Computed values

Q: What does LAK on r²SCAN geometries give for the 12 In atoms in amorphous In-Zn oxide (In:Zn = 1:5) (defect-free, quenched sample 4) (remark: such values missed their lab check, which had only other elements; a learned potential made the glass)?
A: The mean size of the quadrupole coupling C_Q of ¹¹⁵In (over all) is 167 MHz and the mean size of the quadrupole coupling C_Q of ¹¹⁵In (over the 10 bonded to 5 O) is 180 MHz.

Q: What does r²SCAN with semicore states give for the 24 In atoms in In-Ga-Zn oxide (amorphous, 2:3:1 metal atomic ratio) (defect-free quenched configuration #7) (remark: such values missed their lab check, which had only other elements; a learned potential made the glass)?
A: The mean size of the quadrupole coupling C_Q of ¹¹⁵In (over all) is 213 MHz, the mean size of the quadrupole coupling C_Q of ¹¹⁵In (over the 12 bonded to 5 O) is 235 MHz and the mean size of the quadrupole coupling C_Q of ¹¹⁵In (over the 10 bonded to 6 O) is 199 MHz.

Task: estimate the LAK on r²SCAN geometries result for the 24 In atoms in amorphous In-Ga-Zn oxide (In:Ga:Zn = 2:1:3) (defect-free, quenched sample 5) (remark: such values missed their lab check, which had only other elements; a learned potential made the glass).
Answer: mean size of the quadrupole coupling C_Q of ¹¹⁵In (over all) 185 MHz, mean size of the quadrupole coupling C_Q of ¹¹⁵In (over the 10 bonded to 5 O) 207 MHz and mean size of the quadrupole coupling C_Q of ¹¹⁵In (over the 12 bonded to 6 O) 158 MHz

Task: estimate the r²SCAN with semicore states result for the 48 In atoms in amorphous In-Ga mixed oxide with a molar In-to-Ga ratio of 2:1 (defect-free quenched configuration #3) (remark: such values missed their lab check, which had only other elements; a learned potential made the glass).
Answer: mean size of the quadrupole coupling C_Q of ¹¹⁵In (over all) 208 MHz, mean size of the quadrupole coupling C_Q of ¹¹⁵In (over the 17 bonded to 5 O) 248 MHz and mean size of the quadrupole coupling C_Q of ¹¹⁵In (over the 30 bonded to 6 O) 187 MHz